Calculated properties

r2SCAN meta-GGA gives LiCr$_5$S$_8$ in Cm, #8 an electric field gradient V$_{zz}$ at Li of 0.14 ×10²¹ V/m², an electric field gradient asymmetry η at the lithium nucleus of 0.18, a magnitude of e²qQ/h at the Li site of 0.136 MHz and a frequency of the uppermost Li NQR line of 0.068 MHz.
r2SCAN meta-GGA gives ordered Ba$_{0.625}$Sr$_{0.25}$Ca$_{0.125}$ in Pmc2$_1$, #26 an electric field gradient V$_{zz}$ at Ca of -0.74 ×10²¹ V/m², an electric field gradient asymmetry η at the calcium nucleus of 0.64, a magnitude of e²qQ/h at the Ca site of 0.726 MHz and a frequency of the uppermost Ca NQR line of 0.149 MHz.
r2SCAN meta-GGA predicts that Ti$_4$C$_3$P in R$\bar{3}$m, #166 has an electric field gradient V$_{zz}$ at P of -3.69 ×10²¹ V/m² and an electric field gradient asymmetry η at the phosphorus nucleus of 0.00.
r²SCAN+rVV10 predicts that K2La2USe6 in C2/m has an electric field gradient V$_{zz}$ at K of -0.96 ×10²¹ V/m², an electric field gradient asymmetry η at the potassium nucleus of 0.10, a magnitude of e²qQ/h at the K site of 1.41 MHz, a frequency of the uppermost K NQR line of 0.704 MHz, an electric field gradient V$_{zz}$ at La of 5.67 ×10²¹ V/m² and an electric field gradient asymmetry η at the lanthanum nucleus of 0.05.
r2SCAN meta-GGA predicts that Ta$_5$VSn$_2$ in P$\bar{4}$m2, #115 has an electric field gradient V$_{zz}$ at V of -3.35 ×10²¹ V/m², an electric field gradient asymmetry η at the vanadium nucleus of 0.00, a magnitude of e²qQ/h at the V site of 4.21 MHz, a frequency of the uppermost V NQR line of 0.903 MHz, an electric field gradient V$_{zz}$ at Sn of 1.91 ×10²¹ V/m² and an electric field gradient asymmetry η at the tin nucleus of 0.45.
r²SCAN+rVV10 gives SrCaAg2Br6 in R3 an electric field gradient V$_{zz}$ at Sr of 0.64 ×10²¹ V/m², an electric field gradient asymmetry η at the strontium nucleus of 0.00, a magnitude of e²qQ/h at the Sr site of 4.70 MHz, a frequency of the uppermost Sr NQR line of 0.784 MHz, an electric field gradient V$_{zz}$ at Ca of 0.078 ×10²¹ V/m² and an electric field gradient asymmetry η at the calcium nucleus of 0.00.
r²SCAN+rVV10 predicts that CFC-12 in Fdd2, #43 has an electric field gradient V$_{zz}$ at C of 1.17 ×10²¹ V/m², an electric field gradient asymmetry η at the carbon nucleus of 0.82, an electric field gradient V$_{zz}$ at Cl of 39.0 ×10²¹ V/m², an electric field gradient asymmetry η at the chlorine nucleus of 0.00, a magnitude of e²qQ/h at the Cl site of 77.1 MHz and a frequency of the uppermost Cl NQR line of 38.6 MHz.
r²SCAN+rVV10 predicts that CaSn$_2$GeTe$_4$ in P2/m, #10 has an electric field gradient V$_{zz}$ at Ca of -0.32 ×10²¹ V/m², an electric field gradient asymmetry η at the calcium nucleus of 0.96, a magnitude of e²qQ/h at the Ca site of 0.313 MHz, a frequency of the uppermost Ca NQR line of 0.060 MHz, an electric field gradient V$_{zz}$ at Ge of 1.19 ×10²¹ V/m² and an electric field gradient asymmetry η at the germanium nucleus of 0.33.